| Crystal | Space group | System | Theory | Work function φ [eV] |
|---|---|---|---|---|
| intermetallic Y2Rh2Zn | #71 | (100) slab, 10.2 Å thick film | optB88-vdW | 3.05 |
| HfTiNi2 | R-3m | (11-20) surface, 8.3 Å film | r²SCAN+rVV10 | 4.01 |